Calculations on gaseous RuHF2⁺ (triplet, cation of: difluorohydridoruthenium) with ωB97M-V//ωB97X-D3(BJ) (remark: the singlet is spin-contaminated, so the true gap is probably about twice this) yield an electronic energy of the singlet state with respect to the triplet state of 0.32 eV.
With ωB97M-V//ωB97X-D3(BJ), we obtain for gaseous P(NH2) (name: amidophosphorus) (remark: the singlet is spin-contaminated, so the true gap may differ much; a ground state's spin is unsure) an electronic energy of the singlet state with respect to the triplet state of -0.10 eV.
Calculations on gaseous RhOBr2⁻ (triplet, anion of: dibromooxorhodium) with PBE0-D3(BJ)//ωB97X-D3(BJ) (remark: the singlet is spin-contaminated, so the true gap is probably about twice this) yield an electronic energy of the singlet state with respect to the triplet state of 0.24 eV.
Calculations on gaseous WS2 (name: tungsten disulfide) with PBE0-D3(BJ)//ωB97X-D3(BJ) (remark: the singlet is spin-contaminated, so the true gap may differ much; a ground state's spin is unsure) yield an electronic energy of the singlet state with respect to the triplet state of 0.16 eV.
With B2GP-PLYP-D3(BJ)//ωB97X-D3(BJ), we obtain for gaseous RuF6 (name: ruthenium hexafluoride) (remark: the singlet is spin-contaminated, so the true gap is probably about twice this) an electronic energy of the singlet state with respect to the triplet state of 0.31 eV.
Calculations on gaseous WCl4 (name: tungsten tetrachloride) with r²SCAN-D4//ωB97X-D3(BJ) (remark: the singlet is spin-contaminated, so the true gap is probably about twice this) yield an electronic energy of the singlet state with respect to the triplet state of 0.37 eV.
With ωB97M-V//ωB97X-D3(BJ), we obtain for gaseous GeF⁻ (triplet, anion of: fluorogermylidyne radical) (remark: the singlet is spin-contaminated, so the true gap is probably about twice this) an electronic energy of the singlet state with respect to the triplet state of 0.21 eV.
Calculations on gaseous IrF(NH2)⁻ (triplet, anion of: amidofluoroiridium) with ωB97M-V//ωB97X-D3(BJ) (remark: the singlet is spin-contaminated, so the true gap may differ much) yield an electronic energy of the singlet state with respect to the triplet state of 0.21 eV.